First-principles data

- amorphous InGaZnO₄ with a low mass density of 5.24 g cm⁻³, Zn atom (bonded to 4 O; 3.61 Å from the defect) at an O vacancy holding one H (charge -1; as H on metal; the missing O was bonded to 2 Ga and 1 Zn; nearest metals Ga at 2.0 Å, Ga at 2.2 Å, In at 2.6 Å, Zn at 2.6 Å and Ga at 3.3 Å): r²SCAN (remark: not checked against measurements; a learned potential made the glass; it may ionize in a larger cell; metals trap two of the electrons, and in HSE06 such forms are almost never as stable as charge +1; without the cell's charged background, about 0.2 eV higher per unit of positive charge; with the core hole its sign may differ) initial-state contribution to the Zn 1s binding energy shift from the average over Zn atoms in the defect-free film 0.20 eV, Zn 1s binding energy shift without final-state effects, relative to the same atom in the absence of the defect 0.11 eV
- a-InZnO (In:Zn = 1:3), Zn atom (bonded to 4 O; 3.36 Å from the defect) at an O vacancy holding two H (charge 0; as two H on metals; the missing O was bonded to 1 In and 3 Zn; nearest metals Zn at 1.9 Å, Zn at 2.1 Å, Zn at 2.2 Å, In at 2.3 Å and Zn at 3.0 Å): r²SCAN (remark: not checked against measurements; a learned potential made the glass; with the core hole its sign may differ) initial-state contribution to the Zn 1s binding energy shift from the average over Zn atoms in the defect-free film -0.05 eV, Zn 1s binding energy shift without final-state effects, relative to the same atom in the absence of the defect 0.06 eV
- amorphous In-Ga-Zn-O (In:Ga:Zn = 2:1:2), Zn atom (bonded to 5 O; 3.52 Å from the defect) at interstitial H (charge +1; as a hydroxyl; nearest metals Zn at 2.4 Å, In at 2.5 Å, Ga at 2.5 Å, Ga at 2.5 Å and Zn at 2.6 Å): r²SCAN (remark: not checked against measurements; a learned potential made the glass; without the cell's charged background, about 0.2 eV higher per unit of positive charge; with the core hole its sign may differ) initial-state contribution to the Zn 1s binding energy shift from the average over Zn atoms in the defect-free film 0.30 eV, Zn 1s binding energy shift without final-state effects, relative to the same atom in the absence of the defect -0.01 eV
- amorphous In-Ga-Zn-O (In:Ga:Zn = 3:1:2), Zn atom (bonded to 4 O; 3.95 Å from the defect) at interstitial H (charge -1; as a hydroxyl; nearest metals Zn at 2.5 Å, Ga at 2.9 Å, In at 2.9 Å, Ga at 2.9 Å and In at 3.0 Å): r²SCAN (remark: not checked against measurements; a learned potential made the glass; it may ionize in a larger cell; metals trap two of the electrons, and in HSE06 such forms are almost never as stable as charge +1; without the cell's charged background, about 0.2 eV higher per unit of positive charge; with the core hole its sign may differ) initial-state contribution to the Zn 1s binding energy shift from the average over Zn atoms in the defect-free film 0.04 eV, Zn 1s binding energy shift without final-state effects, relative to the same atom in the absence of the defect 0.31 eV
- amorphous In-Ga-Zn-O (In:Ga:Zn = 1:3:2), Zn atom (bonded to 4 O; 2.70 Å from the defect) at an O vacancy (charge 0; the missing O was bonded to 2 In and 1 Ga; nearest metals Ga at 1.6 Å, In at 1.7 Å, In at 2.2 Å, Zn at 2.7 Å and Ga at 2.7 Å): r²SCAN (remark: not checked against measurements; a learned potential made the glass; with the core hole its sign may differ) initial-state contribution to the Zn 1s binding energy shift from the average over Zn atoms in the defect-free film -0.14 eV, Zn 1s binding energy shift without final-state effects, relative to the same atom in the absence of the defect -0.32 eV
- amorphous In-Ga-Zn oxide (In:Ga:Zn = 4:2:3), Zn atom (bonded to 4 O; 2.73 Å from the defect) at an O vacancy holding two H (charge 0; as two H on metals; the missing O was bonded to 3 In; nearest metals In at 1.9 Å, In at 2.2 Å, In at 2.3 Å, Zn at 2.9 Å and Zn at 3.2 Å): r²SCAN (remark: not checked against measurements; a learned potential made the glass; with the core hole its sign may differ) initial-state contribution to the Zn 1s binding energy shift from the average over Zn atoms in the defect-free film -0.02 eV, Zn 1s binding energy shift without final-state effects, relative to the same atom in the absence of the defect 0.09 eV